1. Ca3RuC4 (C2/m, monoclinic): r²SCAN bulk modulus B0 75 GPa
2. Ta2NiPt (P4mm, tetragonal): r²SCAN Ta 5d PDOS at EF (states/eV/Ta atom) 0.42, Ni 3d PDOS at EF (states/eV/Ni atom) 0.24, Pt 5d PDOS at EF (states/eV/Pt atom) 0.17
3. PdNTe (P2_1/c, monoclinic): r2SCAN+rVV10 mean net atomic charge of Pd from Bader analysis -0.13 e, mean net atomic charge of N from Bader analysis -0.02 e, mean net atomic charge of Te from Bader analysis 0.15 e
4. BaGa2Se4 (Cccm, orthorhombic): r2SCAN+rVV10 mh* (∥ b) 0.76 mₑ, effective hole mass parallel to a 1.1 mₑ, hole mass parallel to the c-axis 1.2 mₑ
5. vacancy-ordered double perovskite Rb2PdCl6: r2SCAN+rVV10 Rb-site Vzz 0.00 ×10²¹ V/m², Pd-site Vzz 0.00 ×10²¹ V/m², Cl-site Vzz 26.9 ×10²¹ V/m², EFG asymmetry parameter η at the Cl site 0.00, absolute value of eQV_zz/h at the chlorine nucleus 53.1 MHz, Cl NQR frequency ν_NQR (highest line) 26.6 MHz
6. BaGdAgTe2Se (Cmcm): HSE calculated smallest direct gap 1.49 eV, calculated electronic band gap Eg with SOC included 1.32 eV
7. Zn2Fe3VO8 (C2/m): r2SCAN+U calculated bandgap 0.81 eV
8. CaAuIn6 (P4/mmm, tetragonal): r²SCAN absorption cross section per unit volume of a small sphere in water from 400 to 700 nm 10 μm²/μm³, absorption cross section per unit volume of a small sphere in water from 700 to 1350 nm 3.5 μm²/μm³
9. Zr4RuPd (Cmmm): r²SCAN absolute value of eQV_zz/h at the palladium nucleus 41.8 MHz, Pd NQR frequency ν_NQR (highest line) 12.5 MHz
10. Au8Ga2Sn (C2/m): HSE calculated bandgap 0.00 eV
11. CsBaNbO4 (P21/m): HSE calculated smallest direct gap 5.96 eV, calculated electronic band gap Eg with SOC included 5.92 eV
12. CeMgPt (P-62m, hexagonal): r²SCAN interband imaginary permittivity ε″ at 3 eV 7.9, interband imaginary permittivity ε″ at 5 eV 7.5